Simulation summary

OH-terminated amorphous InGaZnO4 (6.9 OH nm⁻²), surface Zn atom (bonded to 4 O; 2.6 Å below the adsorbate-free surface's top heavy atom) beside intact adsorbed ZrCl4, coverage = 0.86/nm2 by PBEsol ΔSCF on r2SCAN+rVV10 geometries (remark: its lab check passed, but had no case like this; one small patch, and a learned potential made the glass; the surface is metastable, as it has a lower form; a bond of the surface opens) => core-level Zn 2p3/2 binding-energy shift (relative to the substrate's own line) -0.11 eV